Calculated properties

According to Boltzmann equation in r2SCAN, with Ca's mass set to 200.6, B4 Ca1 O7 in Pmn2₁, no. 31 (temperature: 300, mass of: Ca, mass: 200.6) has a Tr(κph)/3 at T = 300 K from the phonon Boltzmann equation at the r2SCAN level, with one atomic species assigned a different mass of 9.25 W m-1 K-1, a lattice thermal conductivity along the most conductive direction at 300 K (BTE, r2SCAN, atomic mass of one element changed) of 10.46 W m-1 K-1, a smallest principal component of the lattice thermal conductivity tensor at 300 K from the Boltzmann transport equation with r²SCAN and a modified mass for one element of 7.00 W m-1 K-1, a ratio of maximum to minimum directional lattice thermal conductivity at 300 K from the Boltzmann transport equation with r2SCAN and an altered atomic mass for one element of 1.50, an orientationally averaged lattice thermal conductivity κl at 300 K with monoisotopic elements and mass substitution on one species (Peierls–Boltzmann equation, r2SCAN) of 9.74 W m-1 K-1 and a mean relative phonon linewidth at 300 K (BTE, r2SCAN, one element's mass changed) of 0.90 %. At the Boltzmann equation in r2SCAN+rVV10, with Ge's mass set to 300 level, Ba2GeP2 in P21/c (temperature: 300, mass of: Ge, mass: 300.0) shows a Tr(κph)/3 at T = 300 K from the phonon Boltzmann equation at the r2SCAN level, with one atomic species assigned a different mass of 1.78 W m-1 K-1, a lattice thermal conductivity along the most conductive direction at 300 K (BTE, r2SCAN, atomic mass of one element changed) of 2.10 W m-1 K-1, a smallest principal component of the lattice thermal conductivity tensor at 300 K from the Boltzmann transport equation with r²SCAN and a modified mass for one element of 1.58 W m-1 K-1, a ratio of maximum to minimum directional lattice thermal conductivity at 300 K from the Boltzmann transport equation with r2SCAN and an altered atomic mass for one element of 1.33, an orientationally averaged lattice thermal conductivity κl at 300 K with monoisotopic elements and mass substitution on one species (Peierls–Boltzmann equation, r2SCAN) of 1.83 W m-1 K-1 and a mean relative phonon linewidth at 300 K (BTE, r2SCAN, one element's mass changed) of 1.25 %. According to Boltzmann equation in r2SCAN+rVV10, with Mg's mass set to 200.6, Mg1 Te3 Zn2 in Cc, no. 9 (temperature: 300, grain: 20, mass of: Mg, mass: 200.6) has a Tr(κph)/3 at T = 300 K from the phonon Boltzmann equation at the r2SCAN level, with one atomic species assigned a different mass of 5.05 W m-1 K-1, a lattice thermal conductivity along the most conductive direction at 300 K (BTE, r2SCAN, atomic mass of one element changed) of 5.46 W m-1 K-1, a smallest principal component of the lattice thermal conductivity tensor at 300 K from the Boltzmann transport equation with r²SCAN and a modified mass for one element of 4.64 W m-1 K-1, a ratio of maximum to minimum directional lattice thermal conductivity at 300 K from the Boltzmann transport equation with r2SCAN and an altered atomic mass for one element of 1.18, an orientationally averaged lattice thermal conductivity κl at 300 K with monoisotopic elements and mass substitution on one species (Peierls–Boltzmann equation, r2SCAN) of 5.21 W m-1 K-1 and a mean relative phonon linewidth at 300 K (BTE, r2SCAN, one element's mass changed) of 1.15 %. According to Boltzmann equation in r2SCAN, with Te's mass set to 79, Cu2Ga2Te3S in C2 (temperature: 300, mass of: Te, mass: 79.0) has a Tr(κph)/3 at T = 300 K from the phonon Boltzmann equation at the r2SCAN level, with one atomic species assigned a different mass of 6.41 W m-1 K-1, a lattice thermal conductivity along the most conductive direction at 300 K (BTE, r2SCAN, atomic mass of one element changed) of 7.02 W m-1 K-1, a smallest principal component of the lattice thermal conductivity tensor at 300 K from the Boltzmann transport equation with r²SCAN and a modified mass for one element of 6.05 W m-1 K-1, a ratio of maximum to minimum directional lattice thermal conductivity at 300 K from the Boltzmann transport equation with r2SCAN and an altered atomic mass for one element of 1.16, an orientationally averaged lattice thermal conductivity κl at 300 K with monoisotopic elements and mass substitution on one species (Peierls–Boltzmann equation, r2SCAN) of 6.46 W m-1 K-1 and a mean relative phonon linewidth at 300 K (BTE, r2SCAN, one element's mass changed) of 2.07 %. According to Boltzmann equation in r2SCAN, with Hg's mass set to 112.4, Cd1 Hg3 Te4 in P4̄3m, no. 215 (temperature: 300, mass of: Hg, mass: 112.4) (remark: without scattering by electrons) has a Tr(κph)/3 at T = 300 K from the phonon Boltzmann equation at the r2SCAN level, with one atomic species assigned a different mass of 1.12 W m-1 K-1, a lattice thermal conductivity along the most conductive direction at 300 K (BTE, r2SCAN, atomic mass of one element changed) of 1.12 W m-1 K-1, a smallest principal component of the lattice thermal conductivity tensor at 300 K from the Boltzmann transport equation with r²SCAN and a modified mass for one element of 1.12 W m-1 K-1, a ratio of maximum to minimum directional lattice thermal conductivity at 300 K from the Boltzmann transport equation with r2SCAN and an altered atomic mass for one element of 1.00, an orientationally averaged lattice thermal conductivity κl at 300 K with monoisotopic elements and mass substitution on one species (Peierls–Boltzmann equation, r2SCAN) of 1.12 W m-1 K-1 and a r2SCAN phonon thermal conductivity in the a direction at 300 K from Boltzmann transport theory with one element's mass artificially altered of 1.12 W m-1 K-1. According to Boltzmann equation in r2SCAN, with Ga's mass set to 27, Ga1 Gd3 O6 in Cmc2₁, no. 36 (temperature: 300, mass of: Ga, mass: 27.0) (remark: without scattering by spins) has a Tr(κph)/3 at T = 300 K from the phonon Boltzmann equation at the r2SCAN level, with one atomic species assigned a different mass of 5.08 W m-1 K-1, a lattice thermal conductivity along the most conductive direction at 300 K (BTE, r2SCAN, atomic mass of one element changed) of 6.23 W m-1 K-1, a smallest principal component of the lattice thermal conductivity tensor at 300 K from the Boltzmann transport equation with r²SCAN and a modified mass for one element of 4.15 W m-1 K-1, a ratio of maximum to minimum directional lattice thermal conductivity at 300 K from the Boltzmann transport equation with r2SCAN and an altered atomic mass for one element of 1.50, an orientationally averaged lattice thermal conductivity κl at 300 K with monoisotopic elements and mass substitution on one species (Peierls–Boltzmann equation, r2SCAN) of 5.10 W m-1 K-1 and a r2SCAN phonon thermal conductivity in the a direction at 300 K from Boltzmann transport theory with one element's mass artificially altered of 4.85 W m-1 K-1. At the Boltzmann equation in r2SCAN, with N's mass set to 42 level, N2 Nb3 in R3̄c, no. 167 (temperature: 300, mass of: N, mass: 42.0) (remark: without scattering by electrons; metallic, and in good metals electrons carry most of the heat; the lattice part leaves out scattering by electrons, so may be too high) shows a Tr(κph)/3 at T = 300 K from the phonon Boltzmann equation at the r2SCAN level, with one atomic species assigned a different mass of 29.93 W m-1 K-1, a lattice thermal conductivity along the most conductive direction at 300 K (BTE, r2SCAN, atomic mass of one element changed) of 30.24 W m-1 K-1, a smallest principal component of the lattice thermal conductivity tensor at 300 K from the Boltzmann transport equation with r²SCAN and a modified mass for one element of 29.77 W m-1 K-1, a ratio of maximum to minimum directional lattice thermal conductivity at 300 K from the Boltzmann transport equation with r2SCAN and an altered atomic mass for one element of 1.02, an orientationally averaged lattice thermal conductivity κl at 300 K with monoisotopic elements and mass substitution on one species (Peierls–Boltzmann equation, r2SCAN) of 29.95 W m-1 K-1 and a r2SCAN phonon thermal conductivity in the a direction at 300 K from Boltzmann transport theory with one element's mass artificially altered of 29.77 W m-1 K-1. At the Boltzmann equation in r2SCAN, with Hg's mass set to 50 level, Hg1 O4 Y2 in P3̄m1, no. 164 (temperature: 300, mass of: Hg, mass: 50.0) shows a Tr(κph)/3 at T = 300 K from the phonon Boltzmann equation at the r2SCAN level, with one atomic species assigned a different mass of 7.55 W m-1 K-1, a lattice thermal conductivity along the most conductive direction at 300 K (BTE, r2SCAN, atomic mass of one element changed) of 8.03 W m-1 K-1, a smallest principal component of the lattice thermal conductivity tensor at 300 K from the Boltzmann transport equation with r²SCAN and a modified mass for one element of 6.58 W m-1 K-1, a ratio of maximum to minimum directional lattice thermal conductivity at 300 K from the Boltzmann transport equation with r2SCAN and an altered atomic mass for one element of 1.22, an orientationally averaged lattice thermal conductivity κl at 300 K with monoisotopic elements and mass substitution on one species (Peierls–Boltzmann equation, r2SCAN) of 7.56 W m-1 K-1 and a mean relative phonon linewidth at 300 K (BTE, r2SCAN, one element's mass changed) of 1.89 %. At the Boltzmann equation in r2SCAN, with Cs's mass set to 2 level, Cs1 O6 Sb1 Te1 in Imma, no. 74 (temperature: 300, mass of: Cs, mass: 2.0) shows a Tr(κph)/3 at T = 300 K from the phonon Boltzmann equation at the r2SCAN level, with one atomic species assigned a different mass of 9.77 W m-1 K-1, a lattice thermal conductivity along the most conductive direction at 300 K (BTE, r2SCAN, atomic mass of one element changed) of 10.31 W m-1 K-1, a smallest principal component of the lattice thermal conductivity tensor at 300 K from the Boltzmann transport equation with r²SCAN and a modified mass for one element of 9.42 W m-1 K-1, a ratio of maximum to minimum directional lattice thermal conductivity at 300 K from the Boltzmann transport equation with r2SCAN and an altered atomic mass for one element of 1.10, an orientationally averaged lattice thermal conductivity κl at 300 K with monoisotopic elements and mass substitution on one species (Peierls–Boltzmann equation, r2SCAN) of 9.83 W m-1 K-1 and a mean relative phonon linewidth at 300 K (BTE, r2SCAN, one element's mass changed) of 1.48 %. At the Boltzmann equation in r2SCAN, with Ge's mass set to 300 level, AgCuHgGeTe4 in I-4 (temperature: 300, mass of: Ge, mass: 300.0) (remark: without scattering by electrons) shows a Tr(κph)/3 at T = 300 K from the phonon Boltzmann equation at the r2SCAN level, with one atomic species assigned a different mass of 1.37 W m-1 K-1, a lattice thermal conductivity along the most conductive direction at 300 K (BTE, r2SCAN, atomic mass of one element changed) of 1.40 W m-1 K-1, a smallest principal component of the lattice thermal conductivity tensor at 300 K from the Boltzmann transport equation with r²SCAN and a modified mass for one element of 1.32 W m-1 K-1, a ratio of maximum to minimum directional lattice thermal conductivity at 300 K from the Boltzmann transport equation with r2SCAN and an altered atomic mass for one element of 1.06, an orientationally averaged lattice thermal conductivity κl at 300 K with monoisotopic elements and mass substitution on one species (Peierls–Boltzmann equation, r2SCAN) of 1.38 W m-1 K-1 and a r2SCAN phonon thermal conductivity in the a direction at 300 K from Boltzmann transport theory with one element's mass artificially altered of 1.40 W m-1 K-1. According to Boltzmann equation in r2SCAN, with Be's mass set to 65.4, Zn3BeS4 in I-42m (temperature: 300, mass of: Be, mass: 65.4) has a Tr(κph)/3 at T = 300 K from the phonon Boltzmann equation at the r2SCAN level, with one atomic species assigned a different mass of 27.35 W m-1 K-1, a lattice thermal conductivity along the most conductive direction at 300 K (BTE, r2SCAN, atomic mass of one element changed) of 28.02 W m-1 K-1, a smallest principal component of the lattice thermal conductivity tensor at 300 K from the Boltzmann transport equation with r²SCAN and a modified mass for one element of 27.01 W m-1 K-1, a ratio of maximum to minimum directional lattice thermal conductivity at 300 K from the Boltzmann transport equation with r2SCAN and an altered atomic mass for one element of 1.04, an orientationally averaged lattice thermal conductivity κl at 300 K with monoisotopic elements and mass substitution on one species (Peierls–Boltzmann equation, r2SCAN) of 28.93 W m-1 K-1 and a mean relative phonon linewidth at 300 K (BTE, r2SCAN, one element's mass changed) of 1.59 %. At the Boltzmann equation in r2SCAN, with La's mass set to 40.1 level, Ca1 La1 Mg1 O6 Ta1 in Pc, no. 7 (temperature: 300, mass of: La, mass: 40.1) shows a Tr(κph)/3 at T = 300 K from the phonon Boltzmann equation at the r2SCAN level, with one atomic species assigned a different mass of 4.14 W m-1 K-1, a lattice thermal conductivity along the most conductive direction at 300 K (BTE, r2SCAN, atomic mass of one element changed) of 4.51 W m-1 K-1, a smallest principal component of the lattice thermal conductivity tensor at 300 K from the Boltzmann transport equation with r²SCAN and a modified mass for one element of 3.78 W m-1 K-1, a ratio of maximum to minimum directional lattice thermal conductivity at 300 K from the Boltzmann transport equation with r2SCAN and an altered atomic mass for one element of 1.19, an orientationally averaged lattice thermal conductivity κl at 300 K with monoisotopic elements and mass substitution on one species (Peierls–Boltzmann equation, r2SCAN) of 4.15 W m-1 K-1 and a mean relative phonon linewidth at 300 K (BTE, r2SCAN, one element's mass changed) of 2.47 %. At the Boltzmann equation in r2SCAN+rVV10, with S's mass set to 79 level, Ag1 Cu1 Ga2 S2 Te2 in C2, no. 5 (temperature: 300, mass of: S, mass: 79.0) shows a Tr(κph)/3 at T = 300 K from the phonon Boltzmann equation at the r2SCAN level, with one atomic species assigned a different mass of 1.25 W m-1 K-1, a lattice thermal conductivity along the most conductive direction at 300 K (BTE, r2SCAN, atomic mass of one element changed) of 1.53 W m-1 K-1, a smallest principal component of the lattice thermal conductivity tensor at 300 K from the Boltzmann transport equation with r²SCAN and a modified mass for one element of 1.01 W m-1 K-1, a ratio of maximum to minimum directional lattice thermal conductivity at 300 K from the Boltzmann transport equation with r2SCAN and an altered atomic mass for one element of 1.51, an orientationally averaged lattice thermal conductivity κl at 300 K with monoisotopic elements and mass substitution on one species (Peierls–Boltzmann equation, r2SCAN) of 1.25 W m-1 K-1 and a mean relative phonon linewidth at 300 K (BTE, r2SCAN, one element's mass changed) of 3.61 %. According to Boltzmann equation in r2SCAN, with Be's mass set to 40, ZnBe2Se3 in Cc (temperature: 300, mass of: Be, mass: 40.0) has a Tr(κph)/3 at T = 300 K from the phonon Boltzmann equation at the r2SCAN level, with one atomic species assigned a different mass of 16.18 W m-1 K-1, a lattice thermal conductivity along the most conductive direction at 300 K (BTE, r2SCAN, atomic mass of one element changed) of 16.90 W m-1 K-1, a smallest principal component of the lattice thermal conductivity tensor at 300 K from the Boltzmann transport equation with r²SCAN and a modified mass for one element of 15.18 W m-1 K-1, a ratio of maximum to minimum directional lattice thermal conductivity at 300 K from the Boltzmann transport equation with r2SCAN and an altered atomic mass for one element of 1.11, an orientationally averaged lattice thermal conductivity κl at 300 K with monoisotopic elements and mass substitution on one species (Peierls–Boltzmann equation, r2SCAN) of 17.00 W m-1 K-1 and a mean relative phonon linewidth at 300 K (BTE, r2SCAN, one element's mass changed) of 0.52 %. According to Boltzmann equation in r2SCAN+rVV10, with Tm's mass set to 123.2, Sn1 Te1 Tm2 in R3̄m, no. 166 (temperature: 300, mass of: Tm, mass: 123.2) (remark: without scattering by electrons; metallic, and in good metals electrons carry most of the heat; the lattice part leaves out scattering by electrons, so may be too high) has a Tr(κph)/3 at T = 300 K from the phonon Boltzmann equation at the r2SCAN level, with one atomic species assigned a different mass of 12.59 W m-1 K-1, a lattice thermal conductivity along the most conductive direction at 300 K (BTE, r2SCAN, atomic mass of one element changed) of 12.69 W m-1 K-1, a smallest principal component of the lattice thermal conductivity tensor at 300 K from the Boltzmann transport equation with r²SCAN and a modified mass for one element of 12.54 W m-1 K-1, a ratio of maximum to minimum directional lattice thermal conductivity at 300 K from the Boltzmann transport equation with r2SCAN and an altered atomic mass for one element of 1.01, an orientationally averaged lattice thermal conductivity κl at 300 K with monoisotopic elements and mass substitution on one species (Peierls–Boltzmann equation, r2SCAN) of 12.93 W m-1 K-1 and a r2SCAN phonon thermal conductivity in the a direction at 300 K from Boltzmann transport theory with one element's mass artificially altered of 12.54 W m-1 K-1. At the Boltzmann equation in r2SCAN, with Cd's mass set to 65.4 level, wurtzite-stannite Cu₂CdSiS₄ (temperature: 300, mass of: Cd, mass: 65.4) shows a Tr(κph)/3 at T = 300 K from the phonon Boltzmann equation at the r2SCAN level, with one atomic species assigned a different mass of 4.11 W m-1 K-1, a lattice thermal conductivity along the most conductive direction at 300 K (BTE, r2SCAN, atomic mass of one element changed) of 4.55 W m-1 K-1, a smallest principal component of the lattice thermal conductivity tensor at 300 K from the Boltzmann transport equation with r²SCAN and a modified mass for one element of 3.55 W m-1 K-1, a ratio of maximum to minimum directional lattice thermal conductivity at 300 K from the Boltzmann transport equation with r2SCAN and an altered atomic mass for one element of 1.28, an orientationally averaged lattice thermal conductivity κl at 300 K with monoisotopic elements and mass substitution on one species (Peierls–Boltzmann equation, r2SCAN) of 4.13 W m-1 K-1 and a mean relative phonon linewidth at 300 K (BTE, r2SCAN, one element's mass changed) of 2.90 %.